First-principles data

pristine NiAl(110), Se atom (bonded to 2 H, and to Ni of the surface) of intact adsorbed H2Se, at a coverage of 1.08/nm² / RPBE ΔSCF on r²SCAN+rVV10 geometries (remark: not checked against measurements; at best metastable, as a reacted form is lower) / Se 3d5/2 CLS relative to Se coordinated to 2 H in an isolated H₂Se molecule, with the pre-adsorption surface work function added: -1.65 eV